harmonic transition-state theory on RPBE//rev-vdW-DF2 run on H2 dissociation (H2* → 2 H*) on Ru(0001) with 5.9 preadsorbed C2H5 per nm², surface cell area 1.02 nm² (remark: no saddle, as the path falls straight to the products) finished: log₁₀(k_−1/s⁻¹), reverse step, per site with θ = 1 for each reacting adsorbate, T = 300 °C = 4.6
harmonic transition-state theory on rev-vdW-DF2 run on reaction dmap* → CH3N(CH2)CH2CH(CH3)O* + H* on Al/Cu-terminated θ-CuAl2(101), dmap: 1-dimethylamino-2-propoxide (remark: this method missed its lab check on barriers; the surface itself rearranges) finished: log₁₀(k_−1/s⁻¹), reverse step, per site with θ = 1 for each reacting adsorbate, T = 300 °C = 3.1